First-principles data

Crystal & System & Method & Remark & Result \\
\hline
gaseous Ga(allyl)Me & name: (allyl)(methyl)gallium & r2SCAN-D4//ωB97X-D3(BJ) & not checked against measurements & VIE 6.91 eV; adiabatic ionisation potential (AIP) 6.03 eV; EA_vert 0.81 eV; electron affinity E(optimized neutral) − E(optimized anion) 1.25 eV; anion vertical electron detachment energy (VEDE) 1.52 eV \\
gaseous SbMe2(NCO) & name: (isocyanato)dimethylantimony & B2GP-PLYP-D3(BJ)//ωB97X-D3(BJ) & not checked against measurements & VIE 8.95 eV; adiabatic ionisation potential (AIP) 8.53 eV; electron affinity E(optimized neutral) − E(optimized anion) 0.50 eV; anion vertical electron detachment energy (VEDE) 2.03 eV \\
gaseous Ir(CO)3(NO) & name: tricarbonyl(nitrosyl)iridium & PBE0-D3(BJ)//ωB97X-D3(BJ) & not checked against measurements & VIE 8.98 eV; adiabatic ionisation potential (AIP) 8.20 eV; EA_vert 0.58 eV; electron affinity E(optimized neutral) − E(optimized anion) 1.57 eV; anion vertical electron detachment energy (VEDE) 2.52 eV \\
gaseous WOF & name: fluorooxotungsten & PBE0-D3(BJ)//ωB97X-D3(BJ) & not checked against measurements & VIE 9.56 eV; adiabatic ionisation potential (AIP) 8.83 eV; EA_vert 1.59 eV \\
gaseous Zr(OMe)2 & name: dimethoxozirconium & B2GP-PLYP-D3(BJ)//ωB97X-D3(BJ) & not checked against measurements; a ground state's spin is unsure & VIE 5.90 eV; adiabatic ionisation potential (AIP) 5.66 eV; electron affinity E(optimized neutral) − E(optimized anion) 0.65 eV \\
gaseous InCl2(NSi2H6) & name: dichloro(disilylamido)indium & PBE0-D3(BJ)//ωB97X-D3(BJ) & not checked against measurements & VIE 9.61 eV; EA_vert 0.93 eV; electron affinity E(optimized neutral) − E(optimized anion) 2.29 eV; anion vertical electron detachment energy (VEDE) 3.41 eV \\
gaseous Zn(iPr) & name: isopropylzinc & ωB97M-V//ωB97X-D3(BJ) & not checked against measurements & VIE 6.86 eV; adiabatic ionisation potential (AIP) 6.76 eV; EA_vert 0.72 eV; electron affinity E(optimized neutral) − E(optimized anion) 0.80 eV; anion vertical electron detachment energy (VEDE) 0.86 eV \\
gaseous SiH(OMe)2 & name: hydridodimethoxosilicon & ωB97M-V//ωB97X-D3(BJ) & not checked against measurements & VIE 7.57 eV; adiabatic ionisation potential (AIP) 6.23 eV; EA_vert 0.47 eV; electron affinity E(optimized neutral) − E(optimized anion) 1.37 eV; anion vertical electron detachment energy (VEDE) 2.05 eV \\
gaseous SnH(OH)2 & name: hydridodihydroxotin & B2GP-PLYP-D3(BJ)//ωB97X-D3(BJ) & not checked against measurements & VIE 8.59 eV; adiabatic ionisation potential (AIP) 7.64 eV; EA_vert 1.67 eV; electron affinity E(optimized neutral) − E(optimized anion) 2.37 eV; anion vertical electron detachment energy (VEDE) 3.12 eV \\
gaseous SnH2(OMe) & name: dihydrido(methoxo)tin & B2GP-PLYP-D3(BJ)//ωB97X-D3(BJ) & not checked against measurements & VIE 8.15 eV; adiabatic ionisation potential (AIP) 7.25 eV; EA_vert 1.44 eV; electron affinity E(optimized neutral) − E(optimized anion) 2.15 eV; anion vertical electron detachment energy (VEDE) 2.74 eV \\
gaseous SiCl2(OMe) & name: dichloro(methoxo)silicon & r2SCAN-D4//ωB97X-D3(BJ) & not checked against measurements & VIE 8.63 eV; adiabatic ionisation potential (AIP) 7.37 eV; EA_vert 1.20 eV; electron affinity E(optimized neutral) − E(optimized anion) 2.33 eV; anion vertical electron detachment energy (VEDE) 3.24 eV \\
gaseous MoCl4(NEt2) & name: tetrachloro(diethylamido)molybdenum & ωB97M-V//ωB97X-D3(BJ) & not checked against measurements; far from the other functionals & VIE 8.53 eV \\
gaseous SnEt2Cl & name: chlorodiethyltin & r2SCAN-D4//ωB97X-D3(BJ) & not checked against measurements & VIE 7.59 eV; adiabatic ionisation potential (AIP) 6.80 eV; EA_vert 1.50 eV; electron affinity E(optimized neutral) − E(optimized anion) 2.19 eV; anion vertical electron detachment energy (VEDE) 2.52 eV \\
gaseous GeMe3(OPh) & name: trimethyl(phenoxy)germane & r2SCAN-D4//ωB97X-D3(BJ) & not checked against measurements & VIE 8.08 eV; adiabatic ionisation potential (AIP) 7.38 eV \\
gaseous Zr(O)H & name: hydridooxozirconium & ωB97M-V//ωB97X-D3(BJ) & not checked against measurements & VIE 7.00 eV; adiabatic ionisation potential (AIP) 6.93 eV; EA_vert 1.14 eV; electron affinity E(optimized neutral) − E(optimized anion) 1.18 eV; anion vertical electron detachment energy (VEDE) 1.21 eV \\
gaseous ZrCp2Me2 & name: bis(cyclopentadienyl)dimethylzirconium & PBE0-D3(BJ)//ωB97X-D3(BJ) & not checked against measurements & VIE 8.26 eV; adiabatic ionisation potential (AIP) 7.56 eV; electron affinity E(optimized neutral) − E(optimized anion) 0.21 eV; anion vertical electron detachment energy (VEDE) 0.42 eV \\
gaseous Rh(PF3) & name: (trifluorophosphine)rhodium & PBE0-D3(BJ)//ωB97X-D3(BJ) & not checked against measurements & VIE 8.07 eV; adiabatic ionisation potential (AIP) 7.72 eV; EA_vert 1.00 eV; electron affinity E(optimized neutral) − E(optimized anion) 1.28 eV; anion vertical electron detachment energy (VEDE) 1.60 eV \\
gaseous TiCp2Cl2 & name: dichlorobis(cyclopentadienyl)titanium & ωB97M-V//ωB97X-D3(BJ) & not checked against measurements & VIE 8.50 eV; adiabatic ionisation potential (AIP) 8.24 eV; EA_vert 1.62 eV; electron affinity E(optimized neutral) − E(optimized anion) 2.09 eV; anion vertical electron detachment energy (VEDE) 2.27 eV \\
gaseous Me-amd & name: the neutral radical of the N,N'-dimethylacetamidinato ligand & CCSD(T)//ωB97X-D3(BJ) & not checked against measurements & VIE 9.06 eV; adiabatic ionisation potential (AIP) for forming the rearranged cation 8.24 eV; EA_vert 1.54 eV; anion vertical electron detachment energy (VEDE) 1.87 eV \\
gaseous SiFClBr & name: bromochlorofluorosilyl radical & ωB97M-V//ωB97X-D3(BJ) & not checked against measurements & VIE 9.21 eV; EA_vert 1.99 eV; electron affinity E(optimized neutral) − E(optimized anion) 3.01 eV; anion vertical electron detachment energy (VEDE) 3.76 eV \\
gaseous SiF3(NEt2) & name: (diethylamino)trifluorosilane & B2GP-PLYP-D3(BJ)//ωB97X-D3(BJ) & not checked against measurements & VIE 9.24 eV; adiabatic ionisation potential (AIP) 8.68 eV \\
gaseous GaMe(nBu) & name: butyl(methyl)gallium & ωB97M-V//ωB97X-D3(BJ) & not checked against measurements & VIE 6.66 eV; adiabatic ionisation potential (AIP) 5.53 eV; EA_vert 0.50 eV; electron affinity E(optimized neutral) − E(optimized anion) 1.06 eV; anion vertical electron detachment energy (VEDE) 1.33 eV \\
gaseous Hf(CF3)Cl3 & name: trichloro(trifluoromethyl)hafnium & r2SCAN-D4//ωB97X-D3(BJ) & not checked against measurements & VIE 10.81 eV; adiabatic ionisation potential (AIP) for forming the rearranged cation 9.69 eV; EA_vert 1.01 eV; electron affinity E(optimized neutral) − E(optimized anion) 1.53 eV; anion vertical electron detachment energy (VEDE) 2.47 eV \\
gaseous AlBr2I & name: dibromoiodoaluminium & r2SCAN-D4//ωB97X-D3(BJ) & this method's mean absolute error is over its lab check's limit & VIE 9.65 eV \\